DFT results

compound; space group; system; method; result
CdZnSnO4; Pmma; +3% uniaxial strain along [001]; PBEsol; "d_max from Sn to its first coordination shell 2.142 Å; mean lateral strain ε_lat -1.025 %"
Ge₃Si₄Sn₃; Imm2, #44; +3.6% biaxial strain in the (100) plane; PBE; "d_max from Sn to its first coordination shell 2.708 Å; strain perpendicular to the (100) plane -2.120 %"
O₄SiSn; C2, #5; +1.5% uniaxial strain along [010]; PBEsol; "d_max from Sn to its first coordination shell 1.945 Å; mean lateral strain ε_lat -0.550 %"
Ge₅N₈Sn; Pm, #6; +0.5% biaxial strain in the (100) plane; PBE; "d_max from Sn to its first coordination shell 2.045 Å; strain perpendicular to the (100) plane -0.412 %"
AgAu₂CuSn₂; Immm, #71; +2% biaxial strain in the (010) plane; PBE; "d_max from Sn to its first coordination shell 3.120 Å; strain perpendicular to the (010) plane -2.702 %"
HfSe₈Sn₂Zr; C2, #5; -1% biaxial strain in the (010) plane; PBEsol; "d_max from Sn to its first coordination shell 2.555 Å; strain perpendicular to the (010) plane 1.048 %"
Se₈Sn₃Ti; C2/m, #12; +1% biaxial strain in the (100) plane; r²SCAN+D3(BJ); "d_max from Sn to its first coordination shell 2.750 Å; strain perpendicular to the (100) plane -1.119 %"
SiSn; Imm2, #44; +1.2% biaxial strain in the (001) plane; PBEsol; "d_max from Sn to its first coordination shell 2.768 Å; strain perpendicular to the (001) plane -1.084 %"
GeO₈Si₂Sn; P2/m, #10; +2% uniaxial strain along [010]; PBE; "d_max from Sn to its first coordination shell 2.098 Å; mean lateral strain ε_lat -0.629 %"
alpha-stannous pyrophosphate; P2₁/c, #14; +3% biaxial strain in the (001) plane; PBEsol; "d_max from Sn to its first coordination shell 2.235 Å; strain perpendicular to the (001) plane -0.364 %"
Sn₂V; Fddd, #70; -; PBEsol; d_max from Sn to its first coordination shell 3.499 Å
O₅SnW; Pmn2₁, #31; +1.5% uniaxial strain along [100]; PBE; "d_max from Sn to its first coordination shell 2.128 Å; mean lateral strain ε_lat -0.485 %"
FeMn₅Sn₂; Amm2, #38; at 10 GPa; PBEsol; "d_max from Sn to its first coordination shell 2.664 Å; volume change -4.886 %"
SnSi3CGe3; Cm; -1.5% uniaxial strain along [010]; PBE; "d_max from Sn to its first coordination shell 2.265 Å; mean lateral strain ε_lat 0.411 %"
Bi₂SSe₂Sn; Imm2, #44; -0.5% uniaxial strain along [010]; PBE; "d_max from Sn to its first coordination shell 3.116 Å; mean lateral strain ε_lat 0.104 %"
AuPdSn₈; C222, #21; -1.5% biaxial strain in the (001) plane; PBEsol; "d_max from Sn to its first coordination shell 3.020 Å; strain perpendicular to the (001) plane 1.319 %"